Calculated properties

When an In atom (neighbours O at 2.06, 2.08, 2.17 and 2.25 Å; H at 1.88 Å; nearest metal In at 3.09 Å; 1.88 Å from the defect) at an O vacancy holding one H (charge +1; as H on metal; the missing O was bonded to 2 In and 1 Ga; nearest metals In at 2.0 Å, In at 2.2 Å, Ga at 2.9 Å, Ga at 3.1 Å and Zn at 3.2 Å) in a-InGaZnO4 (low density, 5.53 g/cc) is calculated with r²SCAN (remark: not checked against measurements; a learned potential made the glass; without the cell's charged background, about 0.2 eV higher per unit of positive charge; with the core hole its sign may differ), the In 1s binding energy shift in the initial-state approximation, relative to the In mean in the pristine film is 0.29 eV and the initial-state In 1s core-level binding energy shift relative to the same atom in the defect-free structure is 0.47 eV.